{"formula": "hexagonal Ta₅P₆", "sg": "P6₃/mcm, #193", "xc": "SevenNet-0 (machine-learned potential)", "remark": "without LO-TO splitting", "highest optical phonon frequency at Γ [cm^-1]": 352}
{"formula": "tetragonal SiPdGe", "sg": "P4/nmm, #129", "xc": "PET-OMAD-S (machine-learned potential)", "remark": "without LO-TO splitting", "highest optical phonon frequency at Γ [cm^-1]": 393}
{"formula": "rhombohedral YSc₃Sb₄", "sg": "R-3m, #166", "xc": "PET-OMAD-S (machine-learned potential)", "remark": "without LO-TO splitting", "highest optical phonon frequency at Γ [cm^-1]": 231}
{"formula": "W2Ta3", "sg": "Fmmm", "case": "on the lattice of W2Mo3", "xc": "DFT (r2SCAN)", "remark": "without LO-TO splitting", "highest optical phonon frequency at Γ [cm^-1]": 223}